First-principles data

compound  symmetry  case  method  remark  result
a-ZrF4  -  reaction ZrI3* + F* + SiI4(g) → ZrI4* + SiFI3(g) at a top Zr atom (originally bonded to 6 F), 1.39 nm² cell  ωB97M-V//r²SCAN+rVV10  not checked against measurements; one site of one small amorphous model  ligand-uptake reaction energy 0.45 eV
monoclinic As2Te3  -  Ag_i center, with the pure elements as reservoirs  rev-vdW-DF2 with HSE06 band edges  a lower state may be missing; not checked against measurements  formation energy with the Fermi level at midgap 0.44 eV; thermodynamically stable charge state at EF = E_VBM + Eg/2 1 e
interfacial N dangling bond backed by three Ga, with F added, in Al2O3/GaN(0001)  -  1.3 Å into the GaN from interface 2, the N face, (000-1), of GaN against Al2O3  r2SCAN meta-GGA  one site in one model; the site was built around H, so may be tight; a lower structure may be missing; the passivant doesn't stay bonded at the defect; the defect moves or rebonds away from this site; not checked against measurements  passivation energy referenced to molecular F2 (negative = exothermic, EF at mid-gap of GaN) -2.01 eV; ΔE_pass for HF → 1/2 H2 passivation (exothermic < 0), EF at midgap of GaN 0.81 eV
Cu(110) (clean surface)  -  ordered monolayer of the thiol C4H10S (R-SH → RS* + ½ H2, R = butyl), 3.72 molecules per nm², 1 per cell  rev-vdW-DF2  this kind of calculation missed its lab check; without the metal adatoms that real thiolates bind  monolayer thickness (top atom of the uncoated surface to top atom of the molecules, excluding H) 4.8 Å
B4 ZnO  -  Cu_Zn–Li_i center, charge +1, C1 symmetry, atom: the defect's Li, with 3 O, 1 Cu and 5 Zn as neighbours  r2SCAN meta-GGA  -  single-atom spring constant k_max along the stiffest direction with all other atoms clamped 6.98 eV/Å²; self-force constant along the middle principal axis with the rest of the lattice frozen 4.89 eV/Å²; on-site IFC (softest axis, other atoms fixed) 3.65 eV/Å²
the reaction SiBr2* → SiBr* + Br* on Sc/Si-terminated ScSi(010) (axes c < a < b)  -  -  harmonic transition-state theory on rev-vdW-DF2  this method missed its lab check on barriers; an adsorbate has partly split; no saddle was found on the path  lg(k_rev/s⁻¹) at 300 °C, site-normalised, unit coverages 1.9
antipolar orthorhombic Pbca Hf0.75Zr0.25O2 with an aluminum cation fraction of 6.25% and a compensating oxygen-vacancy concentration of 1.56% of O sites  -  stress-free, one quasi-random Hf23Zr7Al2O63 cell  DFT-LDA  not checked against measurements  energy relative to the polar orthorhombic Pca2_1 phase -4.5 meV per formula unit
o-HfO2  Pca21, No. 29  Sc_Hf–Ti_Hf center, charge 0, spin 1/2, about C1 symmetry, nucleus: Ti with 7 O at 1.98 to 2.28 Å, part of the defect, 2.03 Å from the atom with the most spin  r²SCAN on HSE06 geometries  a lower, rearranged state exists; the electron may be partly the host's own  integrated spin magnetization in the atom's Voronoi volume -0.036 electrons
the reaction RhF4* → RhF3* + F* on Al/Rh-terminated RhAl(110) precovered with 7.9 C per nm²  -  1.01 nm² cell  harmonic transition-state theory on RPBE//rev-vdW-DF2  the surface itself rearranges; the layer rearranges into a lower form than its reference; the layer has a lower arrangement that the search missed; counts from the reactant's rearranged layer; may include a further rebuilding of the surface; the layer is metastable; no saddle was found on the path; further bonds break past the saddle  decadic logarithm of the forward rate coefficient in s⁻¹ at 200 °C 13.0; decadic logarithm of the forward rate coefficient in s⁻¹ at 300 °C 13.1; decadic logarithm of the forward rate coefficient in s⁻¹ at 400 °C 13.1
C on an outer site of N in free-standing monolayer MoSi2N4  -  -  HSE06 hybrid DFT  such sites, shapes and spins missed their lab check  total magnetic moment (spin only) in charge state -1 0.0 μB; shortest C–Si interatomic distance at charge -1 1.76 Å; Bader partial charge on the C atom, cell charge -1 -2.83 e
Ta  Im-3m, No. 229  Ta-site Y at an edge dislocation with b ∥ ⟨100⟩, Burgers vector ⟨100⟩, line along ⟨011⟩, glide plane (011), one defect per 9.3 Å of line  DFT (PBEsol)  -  Y nearest-neighbour distance at the dislocation core 2.73 Å; Löwdin Q(Y), core site -0.08 e; distance of the lowest-energy site from the dislocation core centre 1.5 Å; ΔV/V (Voronoi) of its most favorable site in the clean core 23.6 %
Ru  P63/mmc, No. 194  ordered alloy formed by replacing 1 out of every 16 Ru atoms with Mg, neutral Ru15Mg cell of symmetry P-6m2, in tension along [0001], other stresses relaxed  r2SCAN meta-GGA  run without spin, though a magnetic state lies lower at the highest stress  ΔV/V0 at 1% tensile strain 0.5 %; ΔV/V0 at 2.5% tensile strain 1.3 %; ΔV/V0 at 5% tensile strain 2.8 %; ΔV/V0 at 7.5% tensile strain 4.3 %; ΔV/V0 at 10% tensile strain 5.8 %; ΔV/V0 at 12.5% tensile strain 7.2 %
α-cristobalite SiO2(101) with 4.9 single silanols per nm²  -  reaction O-H* + SiMe(OMe)3 + MeNH2 → O-SiMe(OMe)2* + MeOH + MeNH2 (first ligand exchange), 1.63 nm² cell  HSE06-D3(BJ)//r²SCAN+rVV10 with a ωB97M-V cluster correction  not checked against measurements  joint adsorption energy of both molecules before reaction, negative if bound -1.91 eV; reaction energy from separated reactants to separated products -0.65 eV; relative energy of the adsorbed product state before desorption (separated reactants = 0) -1.75 eV; E_des, both gas-phase products 1.09 eV
beta-Ga2O3  C2/m  C on O's site next to Zr on Ga's site, in its lowest form at each charge  r2SCAN meta-GGA  the pair may not be bound; not checked against measurements  V_rel (q = +1, EF = VBM) 11.6 Å^3; trace of the relaxation volume tensor for q = +1, EF at the CBM 18.8 Å^3; linear strain dependence of the formation energy under in-plane biaxial tension on (001), defect charge +1, Fermi level pinned at the valence band edge -369 meV/%; formation energy change per unit tensile strain under [100] uniaxial stress, q = +1, EF at the valence band maximum -127 meV/%
H (interstitial) at the commensurate heterointerface of NiAl(110) with the N-terminated (000-1) surface of wurtzite AlN  -  most stable interstitial site, one solute atom per 0.93 nm², matched at 8:11 surface cells, rotated by 12.4°, AlN strained by 3.7% and -2.7%  r2SCAN meta-GGA  not checked against measurements; an idealized interface, with no sites tried inside the AlN  E_seg relative to a bulk NiAl interstitial site (negative = bound) -0.88 eV
gaseous InHEt  -  name: ethylhydridoindium  binary-encounter-Bethe (BEB) theory on G0W0 levels//ωB97X-D3(BJ)  not checked against measurements  total cross section for ionization by electron impact at 8 eV 0.164 Å²; total cross section for ionization by electron impact at 10 eV 0.656 Å²; total cross section for ionization by electron impact at 12 eV 1.32 Å²; total cross section for ionization by electron impact at 15 eV 2.69 Å²; total cross section for ionization by electron impact at 20 eV 5.21 Å²; total cross section for ionization by electron impact at 30 eV 8.55 Å²